Simulation summary

| formula | symmetry | functional | frequency of the lowest Γ-point optical mode (negative values denote imaginary frequencies) [1/cm] | average electronic part of the relative permittivity | orientationally averaged refractive index in the long-wavelength limit | double refraction (n_e − n_o) |
|---|---|---|---|---|---|---|
| Rb2LiAlF6 | Fm-3m | PBEsol | 110.1 | 2.215 | 1.488 | 0.000 |